the reaction (CH3)2NNH2* → N(CH3)2* + NH2* on Ru(0001) precovered with 1.9 (Cp) per nm² (1.59 nm² cell) was studied in RPBE//rev-vdW-DF2 (remark: the reactant is unbound in this method, so this means little), where its activation energy (Ea) relative to the adsorbed reactant state equals 0.42 eV.
Rh(PF₃)₂* → Rh(PF₃)* + PF₃* on Rh(100) was studied in r2SCAN+rVV10//rev-vdW-DF2 (remark: the same calculation in rev-vdW-DF2 missed its lab check; a ligand is bound by another atom than usual; an earlier saddle may be higher), where its activation energy (Ea) relative to the adsorbed reactant state equals 0.24 eV.